Computed values

crystal & space group & system & method & result \\
\hline
Ba6IrIn2 & P21/c & 193Ir Mössbauer spectrum & r²SCAN & quadrupole splitting ΔE$_{Q}$ of Ir -0.50 mm/s; V$_{zz}$(Ir) -2.96 ×10²¹ V/m²; quadrupole asymmetry parameter for iridium 0.75 \\
AgAu$_{2}$Al$_{2}$ & P4/mbm, #127 & 197Au Mössbauer spectrum & r²SCAN & quadrupole splitting ΔE$_{Q}$ of Au 0.56 mm/s; V$_{zz}$(Au) 5.21 ×10²¹ V/m²; quadrupole asymmetry parameter for gold 0.31 \\